DFT results

r²SCAN predicts that SrCu2As2 in I4/mmm has a density of states within about 0.4 eV of the Fermi energy of 0.336 states/eV per atom.

PBE0@PBE gives a (110) slab of Mg2SO in #123 (thickness t = 9.7 Å) a calculated smallest valence-to-conduction band gap at the same k-point of 5.172 eV.

PET-OMat-S (machine-learned potential) gives Fe3Ni2Au3 in #10 (remark: doubtful: the cell and its end members may not have kept one structure) an alloy formation enthalpy from the P2/m parent compounds Fe3Ni5 and Fe3Au5 of 13.93 meV atom⁻¹.

GGA-PBEsol predicts that a (10-10) slab of MnPdTe2 in #164 (thickness t = 3.6 Å) has a density of states within about 0.2 eV of the Fermi energy of 0.629 states/eV per atom, a DOS spin polarization near E_F of -17.09 % and a maximum atom-resolved spin moment of 3.977 Bohr magnetons.